Simulation summary

Compound	Symmetry	System	Functional	Remark	Result
amorphous InGaZnO4	-	H atom (no metal; nearest O at 1.99 and 2.55 Å; H at 0.774 Å) at an O vacancy holding two H (charge +1; as H2; the missing O was bonded to 2 In and 1 Ga; nearest metals In at 2.1 Å, Ga at 2.3 Å, In at 3.0 Å, Ga at 3.7 Å and Ga at 3.8 Å)	LAK on r²SCAN geometries	a learned potential made the glass; it may ionize in a larger cell; this form is never the stable one in HSE06	l = 0 component of the spin population in the atom's PAW augmentation sphere 0.027 electrons
Al0.75Sc0.25N:Zn (rock salt, 18.8 cation% Zn, 6.25% of N sites vacant for charge compensation)	-	zero pressure, one Al27Sc12Zn9N45 SQS	DFT-PBEsol	the same calculation in r2SCAN+rVV10 missed its lab check	relative energy (wurtzite phase = 0) 33.5 meV per formula unit
reaction 19 CoSi2(s) + Co(acac)3(g) → 20 CoSi(s) + 3 SiO2(s) + 15 SiC(s) + 21/2 H2(g)	-	acac: acetylacetonate	r²SCAN+rVV10//rev-vdW-DF2	this method missed its lab check, putting depositions too far uphill	electronic energy of reaction -18.77 eV; reaction free energy at 200 °C with each gas at 1 bar -24.70 eV; reaction free energy at 300 °C with each gas at 1 bar -25.47 eV; reaction free energy at 400 °C with each gas at 1 bar -26.23 eV
zinc-blende GaAs	F-43m	Ir on Ga's site	DD-RSH-CAM	-	d_NN(Ir–As) at q = +2 2.37 angstrom; off-center displacement of Ir (charge state +2) 0.08 angstrom; d_NN(Ir–As) at q = +1 2.37 angstrom; off-center displacement of Ir (charge state +1) 0.03 angstrom; d_NN(Ir–As) at q = 0 2.36 angstrom; off-center displacement of Ir (charge state 0) 0.22 angstrom
MoF6* + H* → MoF5* + HF* on Mo(111)	-	-	optB88-vdW//rev-vdW-DF2	this method puts whole depositions too far uphill	reaction energy at infinite separation of the adsorbed species -0.62 eV
neutral Cr atom interacting with a neutral Pb atom in vacuum	-	sign convention: + for a positive Pb end, state: lowest found	scalar-relativistic r²SCAN	-	μ at 0.7 Å separation -2.05 D; μ at 0.8 Å separation -1.82 D; μ at 0.9 Å separation -2.17 D; μ at 1 Å separation -3.34 D; μ at 1.1 Å separation -4.48 D; μ at 1.2 Å separation -1.08 D
oxygen vacancy (V_O) in the vicinity of the SiO2/Si(001) interface	-	at a depth of 0.6 Å in amorphous SiO2 from interface 2, 2-fold coordinated by Si	DFT-HSE06	one site in one model; one charge is only metastable; this method missed its lab check; includes rebonding	vertical charge transition level above the Si VBM (charge +1 → 0) 0.73 eV; relaxation energy after the vertical transition from charge +1 to 0 2.34 eV; mass-weighted displacement ΔQ between charge states +1 and 0 16.5 amu^½ Å
Si32P4O74 model of phosphosilicate glass with one phosphorus atom per eight silicon atoms	-	reaction P=O + HF → P(F)-OH of one molecule with one P=O bond, for one 1.45 Å P=O bond chosen for a low-energy transition state, attacked P bonded to 4 O, double-bonded O to 1 P	PBE0-D3(BJ) on r²SCAN+rVV10 geometries	the same calculation in r2SCAN+rVV10 missed its lab check on reaction energies; the glass is a bond-switching model	reaction energy ΔE referenced to the isolated molecule and the bare glass, negative if favorable -0.09 eV
amorphous multicomponent oxide with In, Ga and Zn cations in a mole ratio of 1:3:6	-	Zn atom (bonded to 5 O; 3.40 Å from the defect) at interstitial H (charge +1; as a hydroxyl; nearest metals Ga at 2.3 Å, Zn at 2.5 Å, In at 2.6 Å, In at 2.9 Å and Ga at 2.9 Å)	DFT-r2SCAN	not checked against measurements; a learned potential made the glass; without the cell's charged background, about 0.2 eV higher per unit of positive charge; with the core hole its sign may differ	initial-state ΔBE(Zn 1s) vs. the Zn mean in the defect-free film 0.14 eV; change in the atom's initial-state Zn 1s binding energy on introducing the defect 0.09 eV
bare Ru(0001) slab	-	surface Ru atom (bonded to 9 Ru, and to O of the adsorbate; level with the adsorbate-free surface's top heavy atom; one of 5 alike) beside reacted RuO4 (split into O2Ru (on Ru) and 2 × O (on Ru)), adsorption density 0.99 nm⁻²	r²SCAN on r²SCAN+rVV10 geometries	other products may be lower	ground-state QTAIM charge of Ru 0.25 e; net Bader charge of the core-ionized ruthenium atom, core-hole charge included -0.06 e; CLS_max − CLS_min for Ru 3d5/2 over like atoms (initial state) 0.14 eV
substrate-free HfO2 film 7 cation layers thick, cut parallel to the (112) plane of the tetragonal P42/nmc crystal	-	indices in the a, b, c = 3.6, 3.6, 5.2 Å setting, adsorbate-free	r²SCAN+rVV10	not checked against measurements; the film left that phase as it relaxed, and what it became depends on the search	surface excess energy per unit area relative to the parent crystal, averaged over both sides 1.971 J/m²; total energy relative to the bulk m-phase (P21/c) 766.8 meV per cation; absolute difference in E_vac between the top and bottom surfaces 0.17 eV
amorphous SiO2 surface with an OH density of 4.1 nm⁻²	-	reaction O-H* + SiMe2(NMe2)2 → O-SiMe2(NMe2)* + HNMe2 (SiMe2(NMe2)2 = bis(dimethylamino)dimethylsilane), slab cell with a surface area of 1.45 nm²	HSE06-D3(BJ)//r²SCAN+rVV10	not checked against measurements; one patch of a glass that a learned potential made; the slab has a lower form	energy of the adsorbed products relative to the separated reactants -1.67 eV; overall reaction energy, separated reactants to separated products -1.25 eV; product desorption energy 0.41 eV
gaseous ClOF⁻	-	doublet, anion of: fluorooxochlorine	ωB97X-D3(BJ)	-	Cl partial atomic charge (Hirshfeld) 0.01 e; O partial atomic charge (Hirshfeld) -0.34 e; F partial atomic charge (Hirshfeld) -0.67 e; net Hirshfeld spin population at the Cl site 0.33; net Hirshfeld spin population at the O site 0.65; net Hirshfeld spin population at the F site 0.02
elementary step CH2NCH* + * → CH2N* + CH* on tetragonal WSi2(112) with Si termination	-	-	harmonic transition-state theory on rev-vdW-DF2	this method missed its lab check on barriers; the barrier may be too low, as DFT didn't follow the whole path	200 °C forward rate constant, log10(k/s⁻¹) -2.2; 300 °C forward rate constant, log10(k/s⁻¹) 0.5; 400 °C forward rate constant, log10(k/s⁻¹) 2.3
diamond cubic Si	Fd-3m	Ni on Si's site, charge +1, spin 1/2, about C3v symmetry, nucleus: Si with 4 Si at 2.36 Å, 7.64 Å from the atom with the most spin, mean of 3 alike	r²SCAN on HSE06 geometries	sensitive to the k-mesh; the isotropic part lacks core polarization	²⁹Si Fermi contact term -4.79 MHz; ²⁹Si dipolar hyperfine coupling T (A∥ = a_iso + 2T) -1.30 MHz
adsorbate-free Cu(111) surface	-	ordered monolayer of the phosphonic acid C2H7O3P (R-PO(OH)2 → RPO3H* + ½ H2, R = ethyl)	optB88-vdW on rev-vdW-DF2 geometries	this kind of calculation missed its lab check	SAM packing density with the lowest energy per adsorbate (3.64 vs 4.55 vs 5.21) 4.55 molecules/nm²